Computed values

DFT-PBEsol gives Pd2SnSe3(0001) surface in P-3m1, #164 (10.0 Å thick layer) a specific surface energy of 0.4 J/m2.
DFT (r2SCAN) predicts that the (010) surface of BaCuCrTe3 in P21/m (4.2 Å film) has a specific surface energy of 0.3 J/m2.